interstitial H in amorphous In-Ge oxide (In:Ge = 5:1) was studied in HSE06 (relaxed in HSE06) (remark: a learned potential made the glass; probably too shallow; leaves out levels buried in the valence band), where its standard deviation over sites of the filled Kohn-Sham level of H (charge -1) equals 0.17 eV.